Q: What does r2SCAN+rVV10 give for Al2Ge2Te5 (P-3m1)?
A: The net moment is 0.00 μB/atom.

Q: What does r2SCAN+rVV10 give for hexagonal Ca2 Cu1 P2 Pt1 (P6̄m2, no. 187)?
A: The net moment is 0.00 μB/atom.

Q: What does DFT (r2SCAN) give for tetragonal Al2 La2 Y1 (P4/mbm, no. 127)?
A: The net moment is 0.00 μB/atom.

Task: estimate the r2SCAN+rVV10 result for rhombohedral Cr2 O8 Pb1 Rb2 (R3̄m, no. 166).
Answer: net moment 0.00 μB/atom

Q: What does DFT (r2SCAN) give for orthorhombic N1 Se1 Ta1 (Pmmn, no. 59)?
A: The net moment is 0.00 μB/atom.

Task: estimate the DFT (r2SCAN) result for orthorhombic Nb1 O4 Rb3 (Pmn2₁, no. 31).
Answer: net moment 0.00 μB/atom

Q: What does DFT (r2SCAN) give for Li2PdPtH2 (Cmmm)?
A: The net moment is 0.00 μB/atom.

Task: estimate the r2SCAN+D4 result for trigonal aluminum arsenite (AlAsO₃) (P3̄1m, no. 162).
Answer: net moment 0.00 μB/atom

Task: estimate the DFT (r2SCAN) result for monoclinic Ba2 Mn2 Sb4 Th1 (C2/m, no. 12).
Answer: net moment 0.00 μB/atom

Q: What does vdW-DF-cx give for NaYI4 (P2/m)?
A: The net moment is 0.00 μB/atom.

Task: estimate the DFT (PBEsol) result for rhombohedral Bi4 Se3 (R3̄m, no. 166).
Answer: net moment 0.00 μB/atom

Task: estimate the r2SCAN+rVV10 result for triclinic As1 Hg1 Mg1 O4 (P1̄, no. 2).
Answer: net moment 0.00 μB/atom